Simulation summary

Within rev-vdW-DF2, orthorhombic silver scandium fluoride Ag<sub>2</sub>ScF<sub>5</sub> in No. 71 (at a pressure of 6 GPa) is found to have a V/N of 13 Å³ per atom.
Within vdW-DF-C09, cubic Ba-Pt compound Ba<sub>4</sub>Pt in No. 221 is found to have a V/N of 46 Å³ per atom.